DFT results

At the transition-state theory on r²SCAN+rVV10 level, the reaction O-WF5* + HCOOH → O-WF4(O2CH)* + HF (co-reactant's ligand exchange; following O-H* + WF6 → O-WF5* + HF; the grafted W is bonded to one O of the surface) on low-cristobalite SiO2(101) carrying 4.9 single (Q³) SiOH groups per 100 Å² (A_cell = 1.63 nm²) (remark: this method missed its lab check on barriers; a higher saddle may lie on the way; the products lie above the transition state) shows a log10 of the barrier-crossing rate in s⁻¹ per vacant site from the gas phase at 100 °C and 1 Torr of -2.7, a log10 of the barrier-crossing rate in s⁻¹ per vacant site from the gas phase at 200 °C and 1 Torr of -2.1, a log10 of the barrier-crossing rate in s⁻¹ per vacant site from the gas phase at 300 °C and 1 Torr of -1.6, a log10 of the barrier-crossing rate in s⁻¹ per vacant site from the gas phase at 400 °C and 1 Torr of -1.2, a base-10 log of the elementary-step rate constant, in s⁻¹, from the adsorbed initial state at 100 °C of -1.9 and a base-10 log of the elementary-step rate constant, in s⁻¹, from the adsorbed initial state at 200 °C of 1.0.
At the transition-state theory on rev-vdW-DF2//r²SCAN+rVV10 level, the reaction N-TiF3* + NH3 → N-TiF2(NH2)* + HF (co-reactant's ligand exchange; following N-H* + TiF4 → N-TiF3* + HF; the grafted Ti is bonded to one N of the surface) on TiN(111), with a full layer of NH in the places of the next N (0.93 nm² cell) (remark: r2SCAN+rVV10 missed its lab check on barriers; the products lie above the transition state) shows a log10 r (r in s⁻¹ per free site), from the gas phase at 1 Torr and 100 °C of -8.4, a log10 r (r in s⁻¹ per free site), from the gas phase at 1 Torr and 200 °C of -6.3, a log10 r (r in s⁻¹ per free site), from the gas phase at 1 Torr and 300 °C of -4.8, a log10 r (r in s⁻¹ per free site), from the gas phase at 1 Torr and 400 °C of -3.8, a log10[k(100 °C)/s⁻¹], starting from the adsorbed state of -1.6 and a log10[k(200 °C)/s⁻¹], starting from the adsorbed state of 1.4.
At the transition-state theory on HSE06-D3(BJ)//r²SCAN+rVV10 with a ωB97M-V cluster correction level, the etch step H(g) → H (on the site's own Ge), with the surface's Ge-Si and Ge-Cl parted, and Si-Cl formed (the first reaction of H• near the Ge-Si back bond of (*Si)GeCl3; once the site has reacted with 2 Cl2) on Si0.5Ge0.5(100)-(2×1), with one Cl on each dimer atom (at a site where one Ge atom starts bonded to Cl at 2.17, Cl at 2.17, Cl at 2.17, Si at 2.52 Å, 1.22 nm² cell) (remark: r2SCAN+rVV10 missed its lab check on barriers; another bond may react more easily; includes the strain of a crowded layer; one random arrangement of the alloy; semilocal DFT tends to lower or remove radicals' barriers; the path was followed in a higher electronic state) shows a log10 r (r in s⁻¹ per free site) from the gas phase at 1 Torr, 25 °C of -3.3, a log10 r (r in s⁻¹ per free site) from the gas phase at 1 Torr, 250 °C of 0.3 and a log10 r (r in s⁻¹ per free site) from the gas phase at 1 Torr, 600 °C of 2.2.
According to transition-state theory on RPBE//r²SCAN+rVV10, the etch step (*N)(*O)2SiF + HF(g) → (*N)(*O)SiF2 + *OH (HF breaking the Si-O back bond) on a-Si2N2O with coverages of 1.7 nm⁻² for NH2, 3.4 nm⁻² for OH and 3.4 nm⁻² for NH (at the Si initially bonded to F (1.59 Å), O (1.62 Å), O (1.62 Å) and N (1.70 Å), breaking its 1.62 Å bond, 1.18 nm² cell) (remark: r2SCAN+rVV10 missed its lab check on barriers; a higher saddle may lie on the way; its edge-sharing tetrahedra may be unusually reactive; one patch of a glass that a learned potential made; one site of one small amorphous model; the surface is metastable, as it has a lower form) has a log₁₀ of the barrier-crossing rate (s⁻¹ per free site) from the gas phase at 250 °C and 1 Torr of -5.3, a log₁₀ of the barrier-crossing rate (s⁻¹ per free site) from the gas phase at 600 °C and 1 Torr of -2.1, a log base 10 of the per-second reaction rate constant of the adsorbed species at 25 °C of -8.6, a log base 10 of the per-second reaction rate constant of the adsorbed species at 250 °C of 0.6 and a log base 10 of the per-second reaction rate constant of the adsorbed species at 600 °C of 5.5.
According to transition-state theory on HSE06-D3(BJ)//r²SCAN+rVV10, the etch step (*Si)(*SiH)2Si• + CH3Cl(g) → (*Si)(*SiH)2SiCl + CH3(g) (the dangling bond taking Cl from CH3Cl) on Si(110) with a monolayer of H (one on each outermost Si atom) (A_cell = 1.25 nm²) (remark: this method missed its lab check on barriers; semilocal DFT tends to lower or remove radicals' barriers) has a log₁₀ of the barrier-crossing rate (s⁻¹ per free site) from the gas phase at 25 °C and 1 Torr of -0.2, a log₁₀ of the barrier-crossing rate (s⁻¹ per free site) from the gas phase at 250 °C and 1 Torr of 1.3, a log₁₀ of the barrier-crossing rate (s⁻¹ per free site) from the gas phase at 600 °C and 1 Torr of 2.3, a log base 10 of the per-second reaction rate constant of the adsorbed species at 25 °C of 5.9 and a log base 10 of the per-second reaction rate constant of the adsorbed species at 250 °C of 8.6.
According to transition-state theory on RPBE//r²SCAN+rVV10, the ligand transfer F* + SiCl2(CH3)2 → Cl* + SiFCl(CH3)2, which hands Cl to a top Hf atom (originally bonded to 6 F) on HfF4(-111) (1.78 nm² cell) (remark: r2SCAN+rVV10 missed its lab check on barriers) has a log10 r (r in s⁻¹ per free site) from the gas phase at 1 Torr, 150 °C of -18.4, a log10 r (r in s⁻¹ per free site) from the gas phase at 1 Torr, 250 °C of -15.0 and a log10 r (r in s⁻¹ per free site) from the gas phase at 1 Torr, 350 °C of -12.7.
At the transition-state theory on ωB97M-V//r²SCAN+rVV10 level, the reaction H2(g) + CH3* → H* + CH4(g) (exchange with a surface group; the molecule's H atom bonds to the surface group's C atom, and the rest of the molecule stays on the surface) at a surface In atom on otherwise adsorbate-free InP(110) surface (H on an adjacent P, 1.47 nm² surface cell) (remark: not checked against measurements) shows a log10 r (r in s⁻¹ per free site), from the gas phase at 1 Torr and 400 °C of -7.3, a log10 r (r in s⁻¹ per free site), from the gas phase at 1 Torr and 550 °C of -5.4 and a log10 r (r in s⁻¹ per free site), from the gas phase at 1 Torr and 700 °C of -4.0.
According to transition-state theory on HSE06-D3(BJ)//r²SCAN+rVV10, the reaction NH2N(CH3)2(g) → NH2* + N(CH3)2* (dissociative adsorption; NH2 goes to the Sb atom and N(CH3)2 to the Ga atom) at two bonded surface atoms (bare Ga and bare Sb) on clean GaSb(110) (1.58 nm² cell) (remark: r2SCAN+rVV10 missed its lab check on barriers; its electronic state is in doubt) has a log10 r (r in s⁻¹ per free site), from the gas phase at 1 Torr and 400 °C of -2.7, a log10 r (r in s⁻¹ per free site), from the gas phase at 1 Torr and 550 °C of -2.0, a log10 r (r in s⁻¹ per free site), from the gas phase at 1 Torr and 700 °C of -1.4, a log10[k(400 °C)/s⁻¹], starting from the adsorbed state of -0.1, a log10[k(550 °C)/s⁻¹], starting from the adsorbed state of 2.4 and a log10[k(700 °C)/s⁻¹], starting from the adsorbed state of 4.1.
According to transition-state theory on ωB97M-V//r²SCAN+rVV10, the ligand transfer F* + Ga(CH3)3 → CH3* + GaF(CH3)2, which hands CH3 to a top Al atom (originally bonded to 2 O and 2 F) on amorphous Al2O3 with 7.2 F per nm² (1.11 nm² cell) (remark: r2SCAN+rVV10 missed its lab check on barriers; a higher saddle may lie on the way; one patch of a glass that a learned potential made; the products lie above the transition state; the saddle may be that of another motion; the surface is metastable, as it has a lower form) has a log10 r (r in s⁻¹ per free site) from the gas phase at 1 Torr, 250 °C of 3.8 and a log10 r (r in s⁻¹ per free site) from the gas phase at 1 Torr, 350 °C of 3.1.
According to transition-state theory on RPBE//r²SCAN+rVV10, the etch step (*Ge)3GeBr + NH3(g) → (*Ge)3Ge(NH2) + HBr(g) (NH3 replacing Br) on Ge(111) covered by 1 ML Br (one per top Ge atom) (1.25 nm² slab cell) (remark: r2SCAN+rVV10 missed its lab check on barriers; a higher saddle may lie on the way; other bonds change too) has a log10 r (r in s⁻¹ per free site) from the gas phase at 1 Torr, 25 °C of -28.2, a log10 r (r in s⁻¹ per free site) from the gas phase at 1 Torr, 250 °C of -15.6 and a log10 r (r in s⁻¹ per free site) from the gas phase at 1 Torr, 600 °C of -8.7.
At the transition-state theory on rev-vdW-DF2//r²SCAN+rVV10 level, the reaction H2O(g) + H* → OH* + H2(g) (exchange with a surface group; the molecule's H atom bonds to the surface group's H atom, and the rest of the molecule stays on the surface) at a surface In atom on H-covered InN(0001) (H on three top atoms in four, 1.30 nm² cell) (remark: not checked against measurements) shows a log10 r (r in s⁻¹ per free site), from the gas phase at 1 Torr and 550 °C of 4.8, a log10 r (r in s⁻¹ per free site), from the gas phase at 1 Torr and 700 °C of 4.6, a log10[k(400 °C)/s⁻¹], starting from the adsorbed state of 8.8, a log10[k(550 °C)/s⁻¹], starting from the adsorbed state of 9.6 and a log10[k(700 °C)/s⁻¹], starting from the adsorbed state of 10.1.
According to transition-state theory on HSE06-D3(BJ)//r²SCAN+rVV10, the reaction GeH4(g) → GeH3* + H* (dissociative adsorption; GeH3 goes to the In atom and H to the As atom) at two bonded surface atoms (bare In and bare As) on clean (110) face of InAs (in-plane supercell area 1.57 nm²) (remark: r2SCAN+rVV10 missed its lab check on barriers) has a log10 r (r in s⁻¹ per free site), from the gas phase at 1 Torr and 400 °C of -2.7, a log10 r (r in s⁻¹ per free site), from the gas phase at 1 Torr and 550 °C of -1.5, a log10 r (r in s⁻¹ per free site), from the gas phase at 1 Torr and 700 °C of -0.6, a log10[k(400 °C)/s⁻¹], starting from the adsorbed state of 3.4, a log10[k(550 °C)/s⁻¹], starting from the adsorbed state of 5.1 and a log10[k(700 °C)/s⁻¹], starting from the adsorbed state of 6.2.